Computed values

| Compound | Space group | System | Functional | Remark | Formation enthalpy [eV] |
|---|---|---|---|---|---|
| beryllium yttrium tantalum silicide (Be2YTaSi2) | P-3m1, trigonal | Be_{i}×, 24-atom cell, from the pure elements | PET-MAD-S 1.6 (machine-learned potential) | - | 1.67 |
| intermetallic NiCuZn2 | Pmmm, orthorhombic | Va_{Ni}×, 32-atom cell, from the pure elements | PBEsol | - | 1.11 |
| magnesium zinc aluminum oxide (MgZnAl4O8) | Cm, monoclinic | Va_{O}× (site 1 of 8), 28-atom cell, from the pure elements | PBE | - | 6.31 |
| 2H-tantalum disulfide | - | H_{i}×, 24-atom cell, Ta-rich | rev-vdW-DF2 | - | -0.49 |
| HfZr3SSe7 | P3m1 | neutral Hf-on-Zr antisite (site 1 of 3), 36-atom cell, from the pure elements | r2SCAN+rVV10 | doubtful: it includes the strain energy of another functional's geometry | 0.05 |
| Al2TeSe | R3m, rhombohedral | Va_{Al}× (next to 1 Al and 3 Te), 28-atom cell, from the pure elements | PET-OMat-S+D3(BJ) (machine-learned potential) | - | 1.51 |
| InGaAlSb3 | P1 | neutral In vacancy (site 2 of 2), 24-atom cell, from the pure elements | SevenNet-0 (machine-learned potential) | - | 1.12 |
| magnesium zinc oxide (MgZn5O6) | P3m1, trigonal | Va_{O}× (site 6 of 6), 36-atom cell, from the pure elements | MACE-MPA-0+D3(BJ) (machine-learned potential) | - | 5.99 |
| GeBi2Te4 | R-3m | neutral O interstitial, 28-atom cell, from the pure elements | rev-vdW-DF2 | - | -0.71 |
| W4Ge3Si5 | Amm2 | neutral W vacancy (next to 6 Ge and 4 Si), 24-atom cell, from the pure elements | rev-vdW-DF2 | - | 2.19 |
| sodium selenate | Fddd, orthorhombic | Na_{Se}×, 28-atom cell, from the pure elements | PBEsol | doubtful | 10.32 |
| gamma-copper(I) iodide | F-43m, cubic | Va_{I}×, 32-atom cell, Cu-rich | PBE | - | 2.16 |
| SrCaPBr | P4/mmm, tetragonal | Ca_{Sr}×, 32-atom cell, from the pure elements | MACE-MPA-0 (machine-learned potential) | - | 0.05 |
| SnSi5C6 | P3m1, trigonal | C_{i}×, 36-atom cell, from the pure elements | PBE+D3 | doubtful: it includes the strain energy of another functional's geometry | 5.06 |
| PtPdSe2S2 | P-1, triclinic | Se_{S}× (next to 2 Pd and 1 S), 24-atom cell, from the pure elements | rev-vdW-DF2 | - | 0.23 |
| bismuth oxyselenide | I4/mmm, tetragonal | Bi_{i}×, 25-atom cell, from the pure elements | LDA | doubtful: it includes the strain energy of another functional's geometry | 5.45 |